## Ga₃Al₂As₂Sb₃(11-20) surface (#160), 4.3 Å film
DFT-PBE results
computed VBM–CBM gap: 1.30 eV